Calculated properties

* clean RuAl(110), Si atom (in C2H6FSi; bonded to F and 2 C, and to Ru of the surface) of reacted SiMe3F (split into C2H6FSi (on Ru) and CH3 (on Ru)), adsorbed at a surface density of 1.00 × 10¹⁴ per cm²: r2SCAN ΔSCF on r2SCAN+rVV10 geometries (remark: not checked against measurements; other products may be lower) core-level Si 2p3/2 binding-energy shift (relative to Si bonded to F and 3 C in gaseous SiMe3F, after adding the adsorbate-free surface's work function) -2.06 eV, initial-state part of the Si 2p3/2 shift (relative to Si bonded to F and 3 C in gaseous SiMe3F, after adding the adsorbate-free surface's work function) 0.76 eV, final-state (screening) part of the Si 2p3/2 shift (relative to Si bonded to F and 3 C in gaseous SiMe3F, after adding the adsorbate-free surface's work function) -2.82 eV
* pristine iridium (111) substrate, Si atom (in C4H10NSi; bonded to N, and to 3 Ir of the surface) of reacted SiH3(NEt2) (split into C4H10NSi (on Ir) and 3 × H (on Ir)), adsorbed at a surface density of 0.98 × 10¹⁴ per cm²: PBEsol ΔSCF on r2SCAN+rVV10 geometries (remark: not checked against measurements; other products may be lower) core-level Si 2p3/2 binding-energy shift (relative to Si bonded to 3 H and N in gaseous SiH3(NEt2), after adding the adsorbate-free surface's work function) -1.03 eV
* amorphous Al<sub>2</sub>O<sub>3</sub> with a surface OH density of 7.2 nm⁻², Si atom (bonded to 3 H and Cl, and to O of the surface) of intact adsorbed SiH3Cl, adsorbed at a surface density of 0.90 × 10¹⁴ per cm²: PBEsol ΔSCF on r2SCAN+rVV10 geometries (remark: not checked against measurements; one small patch, and a learned potential made the glass; the surface is metastable, as it has a lower form; a bond of the surface opens) core-level Si 2p3/2 binding-energy shift (relative to Si bonded to 3 H and Cl in gaseous SiH3Cl) -1.63 eV
* amorphous HfO<sub>2</sub> surface with F at an areal density of 6.7 atoms/nm², Si atom (bonded to N and 3 C) of intact adsorbed SiMe3(NMe2), adsorbed at a surface density of 0.84 × 10¹⁴ per cm²: PBEsol ΔSCF on r2SCAN+rVV10 geometries (remark: not checked against measurements; one small patch, and a learned potential made the glass; the surface is metastable, as it has a lower form) core-level Si 2p3/2 binding-energy shift (relative to Si bonded to N and 3 C in gaseous SiMe3(NMe2)) 0.64 eV
* bare Mo(110), Si atom (bonded to 2 H, and to 3 Mo of the surface) of intact adsorbed SiH4, coverage 0.89 per nm²: RPBE ΔSCF on r2SCAN+rVV10 geometries (remark: not checked against measurements; partly dissociated, with a bond stretched by over 18%; at best metastable, as a reacted form is lower) core-level Si 2p3/2 binding-energy shift (relative to Si bonded to 4 H in gaseous SiH4, after adding the adsorbate-free surface's work function) -2.53 eV
* α-cristobalite SiO<sub>2</sub> (101) with silanol number α<sub>OH</sub> = 4.9 nm⁻² (single silanols), Si atom (in a molecule with no bond to the surface; bonded to 3 O and C) of intact adsorbed SiPh(OMe)3, adsorbed at a surface density of 0.61 × 10¹⁴ per cm²: PBEsol ΔSCF on r2SCAN+rVV10 geometries (remark: not checked against measurements) core-level Si 2p3/2 binding-energy shift (relative to Si bonded to 3 O and C in gaseous SiPh(OMe)3) 0.88 eV
* bare NiAl(110), Si atom (in Cl3Si; bonded to 3 Cl, and to Ni of the surface) of reacted SiCl4 (split into Cl3Si (on Al and Ni) and Cl (on Al and Ni)), coverage 1.08 per nm²: RPBE ΔSCF on r2SCAN+rVV10 geometries (remark: not checked against measurements; other products may be lower) core-level Si 2p3/2 binding-energy shift (relative to Si bonded to 4 Cl in gaseous SiCl4, after adding the adsorbate-free surface's work function) -3.76 eV
* clean TiN(100), Si atom (bonded to 3 H and N, and to N of the surface) of intact adsorbed SiH3(NiPr2), adsorbed at a surface density of 0.86 × 10¹⁴ per cm²: RPBE ΔSCF on r2SCAN+rVV10 geometries (remark: not checked against measurements) core-level Si 2p3/2 binding-energy shift (relative to Si bonded to 3 H and N in gaseous SiH3(NiPr2), after adding the adsorbate-free surface's work function) -2.18 eV
* bare CoSi2(111), ending in a Si-Co-Si trilayer, Si atom (in C3H9Si; bonded to 3 C, and to Co of the surface) of reacted SiHMe3 (split into C3H9Si (on Co) and H (on Co and Si)), coverage 0.91 per nm²: r2SCAN ΔSCF on r2SCAN+rVV10 geometries (remark: not checked against measurements; other products may be lower) core-level Si 2p3/2 binding-energy shift (relative to Si bonded to H and 3 C in gaseous SiHMe3, after adding the adsorbate-free surface's work function) -1.50 eV, initial-state part of the Si 2p3/2 shift (relative to Si bonded to H and 3 C in gaseous SiHMe3, after adding the adsorbate-free surface's work function) 1.20 eV, final-state (screening) part of the Si 2p3/2 shift (relative to Si bonded to H and 3 C in gaseous SiHMe3, after adding the adsorbate-free surface's work function) -2.70 eV
* pristine copper (111) substrate, Si atom (in C6H16NSi; bonded to 2 H and N, and to 3 Cu of the surface) of reacted SiH3(NiPr2) (split into C6H16NSi (on Cu) and H (on Cu)), adsorbed at a surface density of 1.14 × 10¹⁴ per cm²: r2SCAN ΔSCF on r2SCAN+rVV10 geometries (remark: not checked against measurements; other products may be lower) core-level Si 2p3/2 binding-energy shift (relative to Si bonded to 3 H and N in gaseous SiH3(NiPr2), after adding the adsorbate-free surface's work function) -1.54 eV, initial-state part of the Si 2p3/2 shift (relative to Si bonded to 3 H and N in gaseous SiH3(NiPr2), after adding the adsorbate-free surface's work function) 1.57 eV, final-state (screening) part of the Si 2p3/2 shift (relative to Si bonded to 3 H and N in gaseous SiH3(NiPr2), after adding the adsorbate-free surface's work function) -3.11 eV
* bare β-Si3N4(0001), Si atom (in ClH2Si; bonded to 2 H and Cl, and to N of the surface) of reacted SiH2Cl2 (split into ClH2Si (on N and Si) and Cl (on Si)), coverage 0.67 per nm²: PBEsol ΔSCF on r2SCAN+rVV10 geometries (remark: not checked against measurements; the surface is metastable, as it has a lower form; other products may be lower) core-level Si 2p3/2 binding-energy shift (relative to Si bonded to 2 H and 2 Cl in gaseous SiH2Cl2) -1.09 eV
* bare cubic TaN(100), distorted, Si atom (in C3H10NSi; bonded to N and 3 C) of reacted SiMe3(NHSiMe3) (split into C3H10NSi (on Ta) and C3H9Si (on Ta)), coverage 0.65 per nm²: r2SCAN ΔSCF on r2SCAN+rVV10 geometries (remark: not checked against measurements; the thin slab distorts; the surface is metastable, as it has a lower form; the slab is probably too thin, so it may be 0.4 eV off; other products may be lower) core-level Si 2p3/2 binding-energy shift (relative to Si bonded to N and 3 C in gaseous SiMe3(NHSiMe3), after adding the adsorbate-free surface's work function) -1.45 eV, initial-state part of the Si 2p3/2 shift (relative to Si bonded to N and 3 C in gaseous SiMe3(NHSiMe3), after adding the adsorbate-free surface's work function) 0.25 eV, final-state (screening) part of the Si 2p3/2 shift (relative to Si bonded to N and 3 C in gaseous SiMe3(NHSiMe3), after adding the adsorbate-free surface's work function) -1.70 eV
* bare Ru(0001), Si atom (bonded to H and 3 N) of intact adsorbed SiH(NMe2)3, coverage 0.99 per nm²: PBEsol ΔSCF on r2SCAN+rVV10 geometries (remark: not checked against measurements; at best metastable, as a reacted form is lower) core-level Si 2p3/2 binding-energy shift (relative to Si bonded to H and 3 N in gaseous SiH(NMe2)3, after adding the adsorbate-free surface's work function) 1.12 eV
* pristine tungsten (110) substrate, Si atom (in C5H16NSi2; bonded to N and 3 C) of reacted SiMe3(NHSiMe3) (split into C5H16NSi2 (on W) and CH3 (on W)), adsorbed at a surface density of 0.88 × 10¹⁴ per cm²: RPBE ΔSCF on r2SCAN+rVV10 geometries (remark: not checked against measurements; other products may be lower) core-level Si 2p3/2 binding-energy shift (relative to Si bonded to N and 3 C in gaseous SiMe3(NHSiMe3), after adding the adsorbate-free surface's work function) -0.10 eV
* GaN(10-10) surface with every topmost Ga capped by one NH<sub>2</sub> and every topmost N by one H, Si atom (in C3H9Si; bonded to 3 C, and to N of the surface) of the adsorbed product of the step N-H* + SiMe3(NMe2) → N-SiMe3* + HNMe2, adsorbed at a surface density of 1.01 × 10¹⁴ per cm²: PBEsol ΔSCF on r2SCAN+rVV10 geometries (remark: not checked against measurements; the product may have lower forms) core-level Si 2p3/2 binding-energy shift (relative to Si bonded to N and 3 C in gaseous SiMe3(NMe2)) -1.29 eV
* silicon (100) surface in the 2×1 reconstruction with one hydrogen atom bonded to each dimer atom, Si atom (in Cl2Si; bonded to 2 Cl, and to 2 Si of the surface) of reacted SiCl2 (inserted into a surface Si-Si bond), adsorbed at a surface density of 0.85 × 10¹⁴ per cm²: HSE06 ΔSCF on r2SCAN+rVV10 geometries (remark: not checked against measurements; other products may be lower) core-level Si 2p3/2 binding-energy shift (relative to Si bonded to 2 Cl in gaseous SiCl2) -3.63 eV